PBEsol on rescaled r²SCAN geometries run on Ru (ruthenium) [P63/mmc], Cl-F pair (both atoms off-center substitutionals on Ru sites), supercell size: 96 sites (remark: the same calculation in r2SCAN missed its lab check on indium's pairs in Cu and Ag; may include binding to the vacancies beside the guests; the two sharing one site, which wasn't tried, may be lower) finished: Eb of the most stable configuration found (Eb > 0 for attraction) = 1.389 eV